Calculations on Ti3GeO8 [Cm] (+1.5% biaxial strain in the (100) plane) with PBEsol yield a volume of 11.3 Å³ per atom.
Calculations on monoclinic NiFe [C2/m] (uniaxially strained by -1.5% along [010]) with PBE yield a density of states within about 0.2 eV of the Fermi level of 0.945 states/eV per atom, a mean Fermi velocity of 2.737 10⁵ m/s, a spin polarisation near the Fermi level of -63.55 %, a largest spin moment on one atom of 2.612 μB, an energy relative to the unstrained cell of 2.187 meV/atom and a uniaxial stress, positive in tension of -4.072 GPa. In experiments on unstrained Fe0.5Ni0.5 (alloy, Fm-3m), the ordered moment is 2.54 μB (single crystal, for Fe, 300 K, disordered, neutron scattering).
With r²SCAN, we obtain for tetragonal Li₂MgZrO₄ [I4̄m2] (uniaxially strained by -0.8% along [001]) a theoretical band gap of 3.69 eV.
Calculations on NbAl5 [P6322] (-1.6% uniaxial strain along [0001]) with PBE (remark: doubtful: the average over energy may be far from the value at the Fermi level itself, and can even change the other way) yield a density of states within about 0.4 eV of the Fermi level of 0.493 states/eV per atom.
With PBE, we obtain for tetragonal CsLuTi₂O₆ [P4/mmm] a density of 6.728 g/cm³, a mean distance to the nearest neighbour of 2.106 Å, a lattice constant a of 3.984 Å, a lattice constant c of 7.769 Å and a mean distance from the Lu site to its 12 nearest neighbours of 2.638 Å.
Calculations on trigonal PbCdI₄ [P3m1] with r2SCAN+rVV10 yield a bulk modulus of 16 GPa.
Calculations on orthorhombic PbCu₂O₃ [Cmmm] with LDA+U yield a density of states within about 0.2 eV of the Fermi level of 0.322 states/eV per atom.
With PBEsol, we obtain for a sheet of PtS2 a theoretical band gap of 1.80 eV.
Calculations on monoclinic MoReSe₄ [Cm] with PBE yield a density of states within about 0.2 eV of the Fermi level of 0.410 states/eV per atom.
With GW (G0W0 from PBE), we obtain for trigonal AlBN₂ [P3m1] a theoretical band gap of 5.60 eV.
Calculations on hexagonal TiTa₈AlC₆ [P6̄m2] with PBE yield a lattice constant a of 3.128 Å, a lattice constant c of 24.70 Å, a density of 12.65 g/cm³, a mean distance to the nearest neighbour of 2.292 Å, a shortest distance from Ti to its first shell of neighbours of 3.026 Å and a longest distance from Ti to its first shell of neighbours of 3.128 Å.
Calculations on rhombohedral PbSc₂B₂O₇ [R32] (uniaxially strained by -1% along [0001]) with r²SCAN yield an energy relative to the unstrained cell of 0.387 meV/atom and a uniaxial stress, positive in tension of -0.652 GPa.